argutite (germanium dioxide), silver atom occupying a germanium lattice site (AgGe), charge 0, spin 1/2, about D2h symmetry, nucleus: Ge with 6 O at 1.82 to 1.92 Å, 3.48 Å from the atom with the most spin, mean of 4 alike
functional: DD-PBE0 on HSE06 geometries
quadrupole coupling eQVzz/h of ⁷³Ge: 29.0 MHz
net spin on the atom (in its Voronoi cell): 0.002 electrons